Computed values

At the RPA@r2SCAN level, AlRbCs2F6 (Fm-3m, #225) (remark: doubtful: it includes the strain energy of another functional's geometry) shows a ΔEf of -3.43 eV/atom.
At the SCAN level, WVZr (Imma, #74) (remark: doubtful: it includes the strain energy of another functional's geometry) shows a ΔEf of -0.11 eV/atom.
According to OFR2, Ti2La2O7 (C2/m, #12) (remark: doubtful: it includes the strain energy of another functional's geometry) has a ΔEf of -3.41 eV/atom.
According to HSE06 hybrid DFT, SnMoHf (I4mm, #107) has a ΔEf of -0.21 eV/atom.